Computed values

| Crystal | Space group | System | Method | Lowest optical-branch frequency at the BZ center (negative for an imaginary mode) [cm^-1] |
|---|---|---|---|---|
| dizirconium silicide | I4/mcm, tetragonal | ε_biax = +0.8% in the (001) plane | r2SCAN meta-GGA | 148.8 |
| NbCo2Ti | Fm-3m, cubic | - | SevenNet-0 (machine-learned potential) | -78.64 |
| LaAlPAs | R3m, rhombohedral | - | DFT (PBEsol) | -36.76 |
| hcp indium | - | - | PET-OMat-S (machine-learned potential) | 27.64 |